DFT results

When S migration along Si⁴⁺-O-Si⁴⁺ in amorphous SiO2 (model B, across site 26, Si-O-Si angle 136°) is calculated with HSE06 (CP2K, on relaxed structures), the energy barrier for the hop is 0.34 eV.